First-principles data

* adsorbed CH3CHCHCH2 on Ru(10-11): RPBE//rev-vdW-DF2 (remark: the same calculation in rev-vdW-DF2 missed its lab check) formation energy ΔE_f with respect to gaseous CH4 and H2 3.52 eV
* H2 adsorbed on hydroxylated α-Al2O3(0001), with 15.3 bridging OH per nm², coverage 0.73 per nm², intact: r²SCAN+rVV10 adsorbate net charge from Bader analysis -0.01 e, adsorption-induced change in vacuum level, ΔE_vac 0.03 eV
* low-density SiO2 glass, reaction Si-O + H2O → Si-OH + H-O of one molecule with one Si-O bond, at one 1.63 Å bond picked for a low transition state and for a low product, with the attacked Si bonded to 4 O, and the leaving O to 2 Si at an angle of 160° to the bond: PBE0-D3(BJ) on r²SCAN+rVV10 geometries (remark: not checked against measurements; the glass is a bond-switching model) reactant complex energy with respect to the isolated molecule and the empty glass -0.48 eV
* aqueous conversion of [Si(C6H4O2)3]²⁻ (octahedral, singlet, ligand bound by 6 phenolic O) to [Si(C6H4O2)2(C6H5O2)(OH)]²⁻ (octahedral, singlet, ligand bound by 5 phenolic O, protonated at phenolic O), balanced by liquid water; ligand, in any protonation state: catecholate: PBE0-D3(BJ)/SMD//B3LYP-D4 with no outer waters (remark: not checked against measurements) standard Gibbs free energy change at 25 °C 33.0 kJ mol⁻¹
* N_O in amorphous In-Ga-Zn-O (In:Ga:Zn = 3:2:1), at an O site originally bonded to Ga at 1.91 Å, In at 2.17 Å, In at 2.21 Å, Zn at 2.24 Å: HSE06 (relaxed in HSE06) (remark: a learned potential made the glass; not checked against measurements, and a related check on crystals missed; one site in one model) effective electron correlation energy (U) 0.12 eV
* the reaction SiOC(CH3)(CHC(CH3)(O))* → acac* + Si* on Ni(111), acac: acetylacetonate: harmonic transition-state theory on r²SCAN+rVV10//rev-vdW-DF2 (remark: the same calculation in rev-vdW-DF2 missed its lab check on barriers) log₁₀ of the forward rate constant k_f (s⁻¹) at 200 °C 6.1, log₁₀ of the forward rate constant k_f (s⁻¹) at 300 °C 7.4, log₁₀ of the forward rate constant k_f (s⁻¹) at 400 °C 8.2, common logarithm of the rate constant of the back reaction in s⁻¹ per site, at 300 °C and unit coverages 8.7
* polar o-phase (Pca21) ZrO2 (111) film with 8 layers of metal ions and vacuum on both sides, polar axis c, in-plane lattice relaxed, with areas as cut, bare: r²SCAN+rVV10 (remark: not checked against measurements) effective coordination number CN_eff for cation plane 1, starting from the surface with positive polarization charge 5.5, effective coordination number CN_eff for cation plane 2, starting from the surface with positive polarization charge 6.7, effective coordination number CN_eff for cation plane 3, starting from the surface with positive polarization charge 6.6, effective coordination number CN_eff for cation plane 4, starting from the surface with positive polarization charge 6.6, effective coordination number CN_eff for cation plane 5, starting from the surface with positive polarization charge 6.6, effective coordination number CN_eff for cation plane 6, starting from the surface with positive polarization charge 6.5
* amorphous InGaZnO4, Zn atom (neighbours O at 1.99, 2.04, 2.04, 2.10 and 2.25 Å; nearest metal Zn at 2.83 Å; 3.84 Å from the defect) at an O vacancy (charge +1; the missing O was bonded to 1 In, 1 Ga and 2 Zn; nearest metals Zn at 1.6 Å, Ga at 1.9 Å, Zn at 2.3 Å, In at 3.0 Å and Ga at 3.2 Å): LAK on r²SCAN geometries (remark: a learned potential made the glass; the structure isn't a minimum in HSE06; this form is never the stable one in HSE06) l = 0 component of the spin population in the atom's PAW augmentation sphere 0.003 electrons, α minus β p-electron population in the atom's PAW sphere 0.002 electrons, atomic d spin population ρ_d within the PAW radius 0.001 electrons
* crystalline InGaZnO4 (R3m) containing 4.9×10²⁰ cm⁻³ of substitutional Zr on 4% of the Ga positions, crystal with Ga and Zn in separate layers, periodic array of neutral dopants, at the undoped r2SCAN lattice, no spin-orbit coupling: r²SCAN (remark: not checked against measurements) electron Fermi energy referenced to the conduction band edge 0.771 eV
* loss of F⁻ from gaseous BFBr⁻ to give BBr: ωB97M-V//ωB97X-D3(BJ) (remark: not checked against measurements) dissociation energy at 0 K 3.83 eV
* ferroelectric orthorhombic HfO2, Co_i center: r²SCAN (remark: a lower state may be missing) no. of unpaired electrons for defect charge +3 0.0, no. of unpaired electrons for defect charge +1 2, no. of unpaired electrons for defect charge 0 1, no. of unpaired electrons for defect charge -1 0.0, μ_Co in the PAW sphere at defect charge state q = +1 1.80 μ_B, μ_Co in the PAW sphere at defect charge state q = 0 1.24 μ_B
* a free-standing (112) film of 8 cation layers cut from tetragonal (P42/nmc) Hf0.5Zr0.5O2, indexed on a 3.6 × 3.6 × 5.2 Å cell, Hf and Zr in alternate planes, at +1.5% biaxial strain, bare: r²SCAN+rVV10 (remark: not checked against measurements; it may have no barrier to the lower form; only metastable) longitudinal surface stress along the 5.14 Å edge of the surface cell (negative if compressive) -5.95 N/m, surface stress σ_s perpendicular to the 5.14 Å cell vector (negative if compressive) 2.97 N/m, absolute value of the shear surface stress τ_xy with x parallel to the 5.14 Å lattice vector 0.02 N/m
* AlHCl2 adsorbate on γ-phase TiAl(110) with Al termination: rev-vdW-DF2 shortest adsorbate-surface Al-Al bond length 2.59 Å, closest Al(ads)–Ti(surf) contact 2.68 Å, closest Cl(ads)–Al(surf) contact 2.56 Å, closest H(ads)–Al(surf) contact 1.75 Å, maximum Al-Cl bond length within the adsorbate 2.27 Å, d(Al–H) in the adsorbate 1.77 Å
* interstitial Ir in amorphous Ru37Ta37N26, relaxed from the largest voids, mean over sites: RPBE on r²SCAN geometries (remark: not checked against measurements; a learned potential made the glass) E_sol vs. bulk Ir 1.00 eV
* amorphous oxide with a metal composition of In:Ga:Zn = 1:1:2, In atom (bonded to 6 O; 3.62 Å from the defect) at an O vacancy (charge 0; the missing O was bonded to 1 Ga and 3 Zn; nearest metals Ga at 1.4 Å, Zn at 1.7 Å, Zn at 2.0 Å, Zn at 2.2 Å and In at 2.9 Å): r²SCAN (remark: such values missed their lab check, which had only other elements; a learned potential made the glass) ¹¹⁵In NQCC (C_Q) 324 MHz, quadrupolar asymmetry parameter η_Q 0.18
* Si-O cleavage by H3PO4(aq) in SiH(SiH3)2-OH (cluster model of Si), 3 further explicit waters, etchant at 1 mol/L, an alternative to the lowest path found, associative path: LC-ωPBE-D3(BJ)/SMD//B3LYP-D4 (remark: this method missed its lab check; rough, as a constrained structure stands in for a saddle) free energy of activation ΔG_act (25 °C, max. rise from reactants or any prior minimum) 55.0 kJ mol⁻¹
* wurtzite AlN with Zn on 8.33% of the cation sites and Zr on 8.33% of the cation sites, (0001) film at +1% biaxial strain, one quasi-random Al40Zn4Zr4N48 cell: r²SCAN+rVV10 average Bader charge of Al 2.50 e, average Bader charge of Zn 1.09 e, average Bader charge of Zr 2.30 e, average Bader charge of N -2.36 e
* substitutionally doped 2H-MoS2 (P63/mmc, Ta on Mo, site fraction 12.5%, N_Ta = 2.3×10²¹ cm⁻³), bulk layered crystal, periodic array of neutral dopants, at the undoped r2SCAN+rVV10 lattice, no spin-orbit coupling: LAK on r²SCAN+rVV10 geometries (remark: not checked against measurements) energy of the conduction valley at K relative to the band edge (undoped host) 0.039 eV
* one Cu atom on free-standing pristine monolayer 1H-MoS2, at 4% biaxial tension, where it lands: r²SCAN+rVV10 (remark: the spin state depends on the k-mesh) Hirshfeld magnetic moment of Cu 0.01 μ_B, M_tot 1 μ_B
* bare W(110) surface, reaction Hf(NMe2)4 → C8H23HfN4* + H* (by C-H scission; Hf(NMe2)4 = tetrakis(dimethylamido)hafnium) at a full inhibitor layer of acetic acid (bound by AcOH → C2H3O2* + ½ H2; 7.4 per nm²), 1.48 nm² cell: r²SCAN+rVV10 (remark: not checked against measurements; the inhibitors move aside, over an unknown barrier) apparent barrier (transition state vs. separated reactants) 2.03 eV, energy barrier with respect to the adsorbed state 2.64 eV, increase in TS energy caused by the inhibitor, relative to the uninhibited surface, each at its best site 5.65 eV, reaction energy with the products still adsorbed, referenced to the separated reactants 0.89 eV
* one In atom on free-standing graphene with a divacancy whose 4 rim atoms each carry one H: RPBE on r²SCAN+rVV10 geometries (remark: the same calculation in r2SCAN+rVV10 missed its lab check) adsorption energy at the most stable site, relative to the isolated atom (positive = bound) 0.38 eV, saddle-point energy for passing through, measured from the free-atom limit 2.87 eV, most favorable site energy, adatom on the perfect sheet as reference -0.01 eV, energy relative to an adatom on the pristine sheet at the transition state for passing through 3.24 eV
* reaction AlBr3(C2H4)(g) + e⁻ → AlBr3⁻(g) + C2H4⁺(g) + e⁻: ωB97M-V//ωB97X-D3(BJ) (remark: not checked against measurements) E_th (thermochemical, 0 K) 9.33 eV
* amorphous In-Zn-O with In:Zn = 5:1, O atom (bonded to 3 In and 1 Zn at 2.04 to 2.13 Å), defect-free, quenched sample 1: r²SCAN with semicore states (remark: such values missed their lab check; a learned potential made the glass) ¹⁷O QCC (C_Q) -2.98 MHz
* Si(001)-(2×1)-H surface with SB steps (unrebonded), reaction BH3(g) + H* → BH2* + H2(g) (exchange with a surface group; the two bonds swap partners) at a surface Si atom at a step's edge, 4.73 nm² cell: ωB97M-V//r²SCAN+rVV10 (remark: not checked against measurements) ΔE_ads before reaction (negative if bound) -0.69 eV, E_rxn (separated products vs. separated reactants) 0.08 eV, reaction energy from separated reactants to adsorbed products, before desorption 0.05 eV, E_des of the gaseous product 0.03 eV
* clean (100)-oriented TiN surface, reaction [C4H9S]* + MoOCl4 → Cl* + [C4H9S]MoOCl3 at a full inhibitor layer of butanethiol (bound by BuSH → C4H9S* + ½ H2; 5.6 per nm²), 1.78 nm² cell, gas at 10 Pa: transition-state theory on r²SCAN+rVV10 (remark: not checked against measurements; from a constrained structure, not a true saddle; in the adsorbed product the ligand only bridges to the surface; its electronic state is in doubt; other bonds change too; the adsorbed precursor is ionized, so this holds only at about one per cell; the products lie above the transition state; the reference layer relaxed to a lower form; the top may be a constrained point on the way into the layer; with estimated vibrations) log10 of the net rate per site in s⁻¹ at 250 °C, ignoring competing reactions -8.8, log10 of the net rate per site in s⁻¹ at 400 °C, ignoring competing reactions -7.2, log10 of the net rate per site in s⁻¹ at 550 °C, ignoring competing reactions -6.2
* Ir (#225), S_Ir center: RPBE (remark: not checked against measurements) relative formation energy of S (most stable site = 0) 0.00 eV
* bare Ru(0001) versus amorphous HfO2 with 6.7 OH per nm², initial uptake of bis(ethylcyclopentadienyl)ruthenium after the inhibitor trimethoxy(propyl)silane (100 Pa; a layer with a one-molecule gap in each cell wherever it stays), precursor at 10 Pa: transition-state theory on r²SCAN+rVV10 (no better than guessing on published processes) (remark: this method missed its lab check on sticking probabilities; first steps on ideal surfaces, not a film's selectivity; one patch of a glass that a learned potential made; this approach missed its lab check on selectivity) lg of the substrate-to-substrate uptake rate ratio, Ru(0001) divided by HfO2, T = 150 °C 37.6
* the reaction CH2CCHCH* + O* → CH2CCHC* + OH* on Rh(111): harmonic transition-state theory on rev-vdW-DF2 (remark: this method missed its lab check on barriers) log10 of the forward rate constant in s⁻¹ at 200 °C, per site at unit coverages 0.3, log10 of the forward rate constant in s⁻¹ at 300 °C, per site at unit coverages 2.6, log10 of the forward rate constant in s⁻¹ at 400 °C, per site at unit coverages 4.2, common logarithm of the rate constant of the back reaction in s⁻¹ per site, at 300 °C and unit coverages 4.5
* the gas-phase dissociation TaEtCl⁺ (rearranged) → TaCl + C2H5⁺: ωB97M-V//ωB97X-D3(BJ) (remark: not checked against measurements; a ground state's spin is unsure) dissociation energy at 0 K 4.13 eV
* gaseous Ta(OMe)4, name: tetramethoxotantalum: r²SCAN-D4//ωB97X-D3(BJ) (remark: not checked against measurements) vertical ionization potential 6.41 eV, adiabatic IE 4.51 eV, vertical first electron affinity 0.20 eV, adiabatic electron affinity 0.53 eV, first VDE of the corresponding monoanion 0.90 eV
* slab of Pca2_1 HfO2(001) in contact on both sides with the Si face of short-circuited NiSi2(001) electrodes, 8 cation planes thick, fluorite-type NiSi2 strained to fit the film, abrupt single-domain model, polarization counted from cubic fluorite: LDA on r²SCAN+rVV10 geometries (remark: the same calculation in r2SCAN+rVV10 missed its lab check; the electrode is strained by up to 6.7%; an electrode reconstructed; includes any change in the interface's bonding) Φ_n(P away from electrode) − Φ_n(P toward electrode) 0.15 eV
* ScCl* -> Sc* + Cl* on Al3Sc(111) terminated by both Al and Sc: optB88-vdW//rev-vdW-DF2 (remark: the same calculation in rev-vdW-DF2 missed its lab check; the saddle has no imaginary mode on a rigid slab) forward barrier E_a,fwd, referenced to the adsorbed reactant 1.01 eV